Simulation summary

Formula, Symmetry, Case, Theory, Result
Zr10Co9CuSn2Bi8, P-4, temperature: 300, Boltzmann equation in r²SCAN, "directionally averaged lattice thermal conductivity κL at 300 K from the r2SCAN phonon BTE 9.64 W m-1 K-1; worst-direction phonon thermal conductivity kph at 300 K (Boltzmann transport, r2SCAN) 8.78 W m-1 K-1; ratio of κL in the most conductive direction to that in the least conductive at 300 K (Boltzmann transport, r²SCAN) 1.29; mean relative phonon linewidth at 300 K (BTE, r2SCAN) 0.57 %"
neodymium bismuth telluride (NdBiTe), P4/nmm, (110) surface plane, r²SCAN+rVV10, E_surf 0.7 J/m²